1. gaseous MoCp(CO)2, name: dicarbonyl(cyclopentadienyl)molybdenum: B2GP-PLYP-D3(BJ)//ωB97X-D3(BJ) (remark: this method's mean absolute error is over its lab check's limit) adiabatic electron affinity 1.86 eV
2. borosilicate glass with an atomic ratio B:Si = 4:15 (modeled as Si$_{30}$B$_{8}$O$_{72}$), reaction Si-O + HCl → Si-Cl + H-O of one molecule with one Si-O bond, at one 1.61 Å bond picked as typical, with the attacked Si bonded to 4 O, and the leaving O to 2 Si at an angle of 144° to the bond: PBE0-D3(BJ) on r2SCAN+rVV10 geometries (remark: barely checked against measurements; the glass is a bond-switching model; probably about 0.2 eV too low, to judge by coupled cluster on molecules) E(TS) − E(free molecule) − E(empty glass) 1.55 eV, activation barrier ΔE‡ referenced to the molecule's most stable precursor state at the bond 1.95 eV
3. the reaction CH3CH2CH2CH2* → CH3CH2CH2CH* + H* on Si-terminated HfSi(210) (axes b < c < a): rev-vdW-DF2 C–H distance in the transition state, breaking bond 1.61 angstrom, rigid-slab imaginary frequency at the first-order saddle point, given as a positive number 848 1/cm, net QTAIM charge on the adsorbate in the transition state -1.22 e, zero-point energy correction to the forward activation energy -0.16 eV
4. MgO [Fm-3m], N on O's site next to N on O's site, charge +3, spin 1/2, about C2v symmetry, nucleus: Mg with 5 O at 1.97 to 2.13 Å and 1 N at 2.17 Å, 2.17 Å from the atom with the most spin, mean of 2 alike: r2SCAN on HSE06 geometries magnesium-25 quadrupole coupling constant eQV_zz/h 1.63 MHz, spin-up minus spin-down electron count in the atom's Voronoi cell 0.022 electrons
5. a-InGaO (In:Ga = 1:2), O atom (neighbours Ga at 1.82 Å (which has 3 O), Ga at 1.89 Å (5 O), In at 2.10 Å (6 O); 2.7 Å from the defect) at an O vacancy (charge 0; the missing O was bonded to 3 Ga; nearest metals Ga at 1.4 Å, Ga at 1.6 Å, Ga at 2.3 Å, In at 3.2 Å and In at 3.7 Å): LAK on r2SCAN geometries (remark: such values missed their lab check; a learned potential made the glass; includes a lasting rearrangement of the glass) electric quadrupole coupling constant C_Q of the O-17 nucleus 4.24 MHz, asymmetry η$_{Q}$ of the quadrupole coupling tensor 0.65
6. monoclinic hafnium oxide [P2$_{1}$/c, no. 14], ($\mathrm{W_{Hf}}$–$\mathrm{C_{O}}$) defect complex, charge -2, spin 1, on the O site with 4 Hf at a mean 2.20 Å, about C1 symmetry, nucleus: Hf with 7 O at 2.02 to 2.31 Å, 3.29 Å from the atom with the most spin: PBEsol on HSE06 geometries (remark: hardly checked against measurements for such a metal; the isotropic part lacks core polarization) isotropic hyperfine coupling constant of ¹⁷⁷Hf 8.16 MHz, dipolar ¹⁷⁷Hf hyperfine coupling constant T (A∥ = a$_{iso}$ + 2T) 0.18 MHz
7. In-site Cu with added H close to the a-HfO$_{2}$/a-In$_{2}$O$_{3}$ interface, 3.2 Å into the amorphous In2O3 from interface 1: r2SCAN meta-GGA (remark: one site in one model; the glass itself may hold the carrier; includes a wider rearrangement of the stack; involves a charge at which the stack's own anions bond to each other; its depth differs with its charge; not checked against measurements) +4/+3 trap level above the valence band edge of amorphous In$_{2}$O$_{3}$ 0.01 eV, +3/+1 trap level above the valence band edge of amorphous In$_{2}$O$_{3}$ 0.48 eV, +3/0 trap level above the valence band edge of amorphous In$_{2}$O$_{3}$ 0.64 eV
8. vitreous Nb$_{2}$O$_{5}$, reaction Nb-O + HCl → Nb-Cl + H-O of one molecule with one Nb-O bond, at one 1.94 Å bond picked as typical, with the attacked Nb bonded to 7 O, and the leaving O to 2 Nb at an angle of 166° to the bond: PBE0-D3(BJ) on r2SCAN+rVV10 geometries (remark: a learned potential made the glass) calculated band gap at Γ of the host cell before the molecule is added 4.86 eV
9. rutile TiO2 with 1 Y for Ti and 1 interstitial Li in 16 formula units, lowest arrangement found, stress-free, space group P1, the ideal rutile cell's axes a ≤ b, single domain at 0 K and fixed strain: DFT-LDA (remark: the same calculation in r2SCAN+rVV10 missed its lab check; the rutile cell can't hold a distortion that may lower it; undoped rutile TiO2 comes out much too soft) mean zero-frequency dielectric permittivity ε(0) 160, static dielectric tensor component ε$_{aa}$ 133, static κ along the b axis 147, ε$_{c}$(0) 201
10. antiparallel bilayer of CdCl2 on GaSe midway between AbbA BaC and AbbA CbA stacking, sites lettered from the bottom, anions in capitals, strained to a common lattice: optB86b-vdW (remark: not checked against measurements) dipole potential step (upper vacuum relative to lower vacuum) 38.4 mV
11. substitutional Cl–V_Rh pair diffusion along the Σ3 (112)[1-10] symmetric tilt grain boundary in CsCl-type RhAl: r2SCAN meta-GGA (remark: not checked against measurements) defect formation energy at the boundary minus that of the same defect in bulk RhAl -1.66 eV
12. alpha-alumina, ($\mathrm{Y_{Al}}$–$\mathrm{F_{O}}$) defect complex, charge 0, spin 1/2, about C1 symmetry, nucleus: Y with 6 O at 2.08 to 2.97 Å and 1 F at 2.12 Å, part of the defect and with the most spin: DD-PBE0 on HSE06 geometries (remark: hardly checked against measurements for such a metal; this charge is never the stable one; the orbital term is left out, and may be large; the isotropic part lacks core polarization) A$_{iso}$(⁸⁹Y) -52.1 MHz, Y-89 axial HFCC b (A∥ = a$_{iso}$ + 2b) -6.46 MHz
13. wurtzite ZnO [P63mc], Ag on Zn's site next to N on O's site, in its lowest form at each charge: HSE06 hybrid DFT (remark: not checked against measurements) lowest principal value of the elastic dipole tensor for q = -1, E$_{F}$ = E$_{VBM}$ (positive = expansive) 5.7 eV, middle eigenvalue of the elastic dipole tensor, charge state -1, E$_{F}$ at the valence band maximum (positive for lattice expansion) 7.9 eV, largest eigenvalue of the defect force-dipole tensor at charge -1, with the Fermi level at the valence band edge (positive when the defect expands the lattice) 7.9 eV
14. beta-gallium oxide [C2/m, no. 12], ($\mathrm{O_{i}}$–$\mathrm{Ti_{Ga}}$) defect complex, charge 0, spin 1/2, on the Ga site with 6 O at a mean 2.00 Å, about C1 symmetry, nucleus: Ga with 5 O at 1.85 to 2.01 Å, 2.01 Å from the atom with the most spin: HSE06 hybrid DFT (remark: this charge is never the stable one; the isotropic part lacks core polarization) principal value of A(⁶⁹Ga) closest to zero -94.6 MHz, ⁶⁹Ga A-tensor eigenvalue of intermediate magnitude -98.1 MHz, largest-magnitude principal value of the ⁶⁹Ga hyperfine tensor -105 MHz
15. CdF$_{2}$ (111) surface, reaction Cd* + 2 F* + TMEDA(g) → Cd vacancy + CdF2(TMEDA)(g) (TMEDA = tetramethylethylenediamine) at a top Cd atom (originally bonded to 7 F), 1.50 nm² cell: RPBE//r2SCAN+rVV10 (remark: not checked against measurements) ΔE$_{rxn}$ per atom removed (overall reaction) 1.51 eV
16. the gas-phase reaction GaMe2(GeH3) → GaMe2 + GeH3: a collision-limit estimate on CCSD(T)//PBE0-D3(BJ) (remark: not checked against measurements) log10 of an upper bound on the high-pressure rate constant in s⁻¹ at 200 °C -14.3, log10 of an upper bound on the high-pressure rate constant in s⁻¹ at 300 °C -8.8, log10 of an upper bound on the high-pressure rate constant in s⁻¹ at 400 °C -4.9
17. (110)-oriented copper with 8.4 × 10¹⁴ chlorine atoms/cm² added to its bare surface, recoil ejection of Cu from the surface, kick along the outward normal to the Cu atom, which has 7 Cu-Cu and 2 Cu-Cl bonds to the surface and lies 1.82 Å below the highest atom, 0.72 nm² cell at 0 K, one trajectory after a recoil of 6.24 eV, the departing fragment being the kicked atoms with any ligands that hung on them, less any that have broken away: r2SCAN molecular dynamics magnetic moment within the departing fragment's atomic spheres at 13.57 fs 0.00 μ_B, magnetic moment within the departing fragment's atomic spheres at 24.92 fs 0.00 μ_B, magnetic moment within the departing fragment's atomic spheres at 39.51 fs 0.00 μ_B, magnetic moment within the departing fragment's atomic spheres at 52.2 fs 0.00 μ_B, magnetic moment within the departing fragment's atomic spheres at 68.5 fs 0.00 μ_B, magnetic moment within the departing fragment's atomic spheres at 86.95 fs 0.00 μ_B
18. cobalt aluminide [Pm-3m, no. 221], randomly placed interstitial O atoms, 11.8 per 100 lattice sites, begun with parallel moments: GGA-PBEsol (remark: the interstitials may not be on their most stable site; not fully relaxed) rms displacement u$_{rms}$ of atoms from their lattice sites 0.22 angstrom, maximum principal strain of any cell against the equal-volume ideal crystal, uncertainty up to 2 percentage points 0.9 %, average number of Al neighbors per interstitial atom 2.5, average number of Co neighbors per interstitial atom 2.1
19. rhombohedral perovskite lanthanum aluminate, $\mathrm{Ca_{La}}$ center, charge -1, atom: Al with 6 O at 1.89 to 1.92 Å, 3.3 Å from the defect: PBEsol ΔSCF on r2SCAN geometries (remark: such values missed their lab check, which had only other elements) Al 2p core-level shift (CLS) referenced to the ideal bulk crystal -0.12 eV
20. hexagonal gallium nitride, ($\mathrm{Mn_{Ga}}$–$\mathrm{Li_{Ga}}$) defect complex, in its lowest form at each charge: HSE06 hybrid DFT (remark: not checked against measurements) lowest principal value of the elastic dipole tensor for q = -1, E$_{F}$ = E$_{VBM}$ (positive = expansive) -1.4 eV, middle eigenvalue of the elastic dipole tensor, charge state -1, E$_{F}$ at the valence band maximum (positive for lattice expansion) -0.2 eV, largest eigenvalue of the defect force-dipole tensor at charge -1, with the Fermi level at the valence band edge (positive when the defect expands the lattice) 3.7 eV
21. ordered Hf$_{0.5}$Zr$_{0.5}$O$_{2}$ [P-1, no. 2], $\mathrm{Li_{Zr}}$ center, an ordered alloy: HSE06 hybrid DFT (remark: the host's gap may be too narrow) (3-/1-) level relative to the valence band maximum 1.70 eV, (3-/1-) level's depth below the conduction band minimum 3.75 eV
22. Si$_{2}$H$_{6}$* → SiH$_{3}$SiH$_{2}$* + H* step on Si-terminated t-WSi$_{2}$(112) at a CH$_{3}$ precoverage of 4.8 nm⁻², 1.24 nm² cell: optB88-vdW//rev-vdW-DF2 (remark: the same calculation in rev-vdW-DF2 missed its lab check on clean surfaces' barriers; the layer rearranges into a higher form than its reference, and a lower one may exist) reverse barrier referenced to the products adsorbed separately 0.52 eV
23. reaction AlH3(N(CH3)3)* → AlH3* + N(CH3)3* on Mo(110) precovered with 2.3 (Cp) per nm², 1.75 nm² cell: harmonic transition-state theory on r2SCAN+rVV10//rev-vdW-DF2 (remark: the same calculation in rev-vdW-DF2 missed its lab check on clean surfaces' barriers; may be too fast, as any rise to the separated fragments isn't counted) decadic logarithm of the reactive sticking coefficient at 300 °C in the absence of blocking by the layer 0.0
24. amorphous mixed oxide of indium, gallium and zinc in the atomic proportions 10:1:1, O atom (neighbours Ga at 2.06 Å (which has 4 O), In at 2.18 Å (5 O), In at 2.18 Å (6 O), In at 2.21 Å (6 O); 3.72 Å from the defect) at an O vacancy holding one H (charge -1; as H on metal; the missing O was bonded to 4 In; nearest metals In at 2.0 Å, In at 2.5 Å, In at 2.5 Å, Ga at 2.7 Å and In at 3.2 Å): HSE06 on r2SCAN geometries (remark: such values missed their lab check; a learned potential made the glass; it may ionize in a larger cell; metals trap two of the electrons, and in HSE06 such forms are almost never as stable as charge +1; includes a lasting rearrangement of the glass) electric quadrupole coupling constant C_Q of the O-17 nucleus -2.00 MHz, asymmetry η$_{Q}$ of the quadrupole coupling tensor 0.47